Computed values

When N_O (site 3 of 6) in ordered Ga1.5Al0.5O3 (space group Cm, #8) (dopant: N, 16.7%) is calculated with DFT (LDA) (remark: doubtful), the total spin moment m_s of the cell is 0.997 Bohr magnetons and the maximum site-projected spin moment is 0.462 Bohr magnetons.
We ran DFT (LDA) on a (11-20) slab of CSi3 (space group P3m1, #156) (slab thickness = 10.1 Å) and found that its work function is 4.81 eV.
We ran DFT-PBEsol on Va_Hf^{×} in ordered Hf0.5Zr0.5 (space group P-6m2, #187) (36 atoms/cell) and found that its DOS within ~0.4 eV of E_F is 1.062 states/eV per atom.
When Mg2Zn2SSeTe2 (space group Pm, #6) is calculated with PET-OMat-S (machine-learned potential), the Voigt–Reuss–Hill shear modulus is 18.57 GPa, the VRH Young's modulus is 48.92 GPa, the highest phonon frequency at q = 0 for the cell used in the calculation is 321.1 cm^-1, the enthalpy of mixing ΔH_mix from the Pm end members Mg4SSeTe2 and Zn4SSeTe2 is 23.66 meV/atom, the Voigt-Reuss-Hill Poisson ratio ν_VRH is 0.317 and the longitudinal sound speed in the polycrystalline material is 4.098 km s⁻¹.
When a (11-20) slab of SrSnMoO6 (space group P312, #149) (slab thickness = 5.3 Å) is calculated with DFT-PBEsol, the EA is 5.53 eV.
When Ba2WTeO8 (space group I-4, #82) is calculated with MACE-MPA-0 (machine-learned potential), the Voigt–Reuss–Hill shear modulus is 24.44 GPa, the VRH Young's modulus is 64.27 GPa, the highest phonon frequency at q = 0 for the cell used in the calculation is 848.3 cm^-1, the enthalpy of mixing ΔH_mix from the I41/a end members BaWO4 and BaTeO4 is 3.627 meV/atom, the Voigt-Reuss-Hill Poisson ratio ν_VRH is 0.315 and the longitudinal sound speed in the polycrystalline material is 4.031 km s⁻¹.
When an atomically thin sheet of HfZrTa2Se8 is calculated with DFT-r2SCAN, the E_f is -1.18 eV per atom.
We ran DFT-PBEsol on ordered InBr0.5I0.5 (space group Amm2, #38) and found that its theoretical bandgap energy is 0.65 eV.